First-principles data

Compound & Symmetry & System & Theory & Remark & Result \\
\hline
bare (0001)-oriented Ru & - & band of the torsion of CH3 bonded to three Ru (mixed with the rock of CH3 bonded to three Ru; one mode per cell) at the reacting site after the step SiMe3* → SiMe2* + Me* (earlier: SiMe3(NMe2) dissociates at its bond to NMe2), simulation cell of 1.0 nm² & rev-vdW-DF2 & not checked against measurements; the product may have lower forms & infrared intensity (per cell, field normal to the surface) 0.0 km/mol \\
H_i in a-In-Al-Zn-O (In:Al:Zn = 3:1:2) & - & hydroxyl form, q = -1, O bound to Al/In at 1.78/2.21 Å, next-closest O to H 1.59 Å away & DFT (r2SCAN) & a learned potential made the glass; this method's wavenumbers just missed their lab check & harmonic O-H stretch wavenumber 2697 cm-1; O-H bond length 1.017 Å; Bader charge of H 0.64 e \\
bixbyite diindium trioxide & #206 & Zn$_{\mathrm{In}}$-N$_{\mathrm{O}}$, charge +1, spin 1/2, on the In site with 6 O at a mean 2.19 Å, about C1 symmetry, nucleus: In with 5 O at 2.12 to 2.24 Å and 1 N at 2.29 Å, 2.29 Å from the atom with the most spin & r2SCAN on HSE06 geometries & the isotropic part lacks core polarization & isotropic ¹¹⁵In hyperfine coupling a -120 MHz; axial ¹¹⁵In hyperfine coupling b (A∥ = a + 2b) 2.65 MHz \\
a-In-Ga-O (cation ratio In:Ga = 1:5) & - & Ga atom (bonded to 4 O; 1.93 Å from the defect) at an O vacancy (charge 0; the missing O was bonded to 3 Ga; nearest metals Ga at 1.5 Å, Ga at 1.7 Å, Ga at 1.9 Å, Ga at 3.6 Å and Ga at 3.6 Å) & DFT (r2SCAN) & not checked against measurements; a learned potential made the glass; with the core hole its sign may differ & initial-state Ga 1s binding-energy shift (relative to its element's mean in the defect-free film) 0.24 eV; initial-state Ga 1s binding-energy shift (relative to the same atom without the defect) 0.22 eV \\
a-Ga-Zn-O (cation ratio Ga:Zn = 1:1) & - & Zn atom (bonded to 3 O at 1.86 to 1.99 Å), defect-free, melt-quenched sample 5 & r2SCAN with semicore states & such values missed their lab check; a learned potential made the glass & quadrupole coupling C_Q of ⁶⁷Zn 42.8 MHz \\
a free-standing (010) film of 6 cation layers cut from polar orthorhombic (Pca21) Hf0.5Zr0.5O2 & - & polar axis c, Hf and Zr in alternate planes, with 2 H2O taken up on each face per 27 Å² cell & one-shot HSE06 on r2SCAN+rVV10 orbitals and geometries & not checked against measurements; sensitive to the arrangement of H; the k-mesh can miss a band edge & electron affinity (mean of both faces) 2.18 eV \\
SiO2 on the polar faces of Al0.25Ga0.75N & - & N atom (bonded to 2 Al at 1.80 Å and 1 Ga at 1.85 Å; 0.0 Å from the defect's centre; 1.1 Å into the Al0.25Ga0.75N from the interface at the N face (000-1) of Al0.25Ga0.75N) at an N dangling bond (backed by two Al and one Ga) (charge -1; 1.1 Å into the Al0.25Ga0.75N from the interface at the N face (000-1) of Al0.25Ga0.75N) in a stack & r2SCAN ΔSCF on HSE06 geometries & atoms' shifts narrowly missed their lab check; one small model of the interface & core-level N 1s binding-energy shift (relative to the same atom without the defect) -2.80 eV \\
clean, dimerized Si$_{0.5}$Ge$_{0.5}$(100) with p(2x2) dimer buckling & - & C atom (in C2H6Ga; bonded to 3 H and Ga; one of 2 alike) of reacted GaMe3 (split into C2H6Ga (on Ge) and CH3 (on Si)), adsorbate coverage of 0.82 per nm² & r2SCAN on r2SCAN+rVV10 geometries & one random arrangement of the alloy; other products may be lower & Bader charge of C (ground state) -0.44 e; Bader charge of C (with the core hole, counting its charge) -1.24 e; adsorbate's gain of Bader electrons with the core hole (which overstates the charge transfer) 0.35; range of the initial-state C 1s shifts over the like atoms (highest less lowest) 0.06 eV \\
adsorbed Al(CH$_3$)$_2$Cl$_2$ splitting into adsorbed Al(CH$_3$)Cl$_2$ and CH$_3$ on θ-CuAl$_2$(101) (Al/Cu-terminated) & - & - & RPBE//rev-vdW-DF2 & this method puts whole depositions too far uphill & reaction energy (each species adsorbed separately) -0.24 eV \\
ferroelectric LiTaO3 & R3c & Er on Ta's site & r2SCAN with HSE06 band edges & a further charge may be stable & highest stable charge 2 e; lowest stable charge -2 e \\
hydroxylated rutile SnO2(110), with 4.7 terminal OH and 4.7 bridging OH per nm² & - & ordered monolayer of the aminosilane C14H16F17NSi (O-H* + R-SiMe2(NMe2) → O-SiMe2R* + HNMe2, R = 1H,1H,2H,2H-perfluorodecyl) & optB88-vdW on rev-vdW-DF2 geometries & not checked against measurements; sensitive to the slab's thickness; a small difference, which magnifies errors & reaction energy per added molecule (on going from 2.33 to 3.11 per nm², negative if favourable) -0.2 eV \\
As substituting for Ga near the interface of Al$_2$O$_3$ with the cation-terminated In$_{0.5}$Ga$_{0.5}$As(001) surface & - & interface 1 (cation-terminated upper (001) face of In$_{0.5}$Ga$_{0.5}$As under Al$_2$O$_3$), 0.6 Å into In$_{0.5}$Ga$_{0.5}$As & HISS & one site in one model; one charge is only metastable; the same calculation in HSE06 missed its lab check & transition level above valence band of In0.5Ga0.5As (0/-1) 1.81 eV; transition level above valence band of In0.5Ga0.5As (0/-2) 1.86 eV; transition level above valence band of In0.5Ga0.5As (-1/-2) 1.92 eV \\